Be segregated at the Σ3 (111)[1-10] symmetric tilt grain boundary in fcc Cu, one solute per 0.66 nm² of boundary area
functional: RPBE
remark: only its sign in r2SCAN was checked against measurements
Δ(2γ_int) per solute atom in the Rice-Wang model, solute in the as-cleaved position (negative = embrittling): 0.18 eV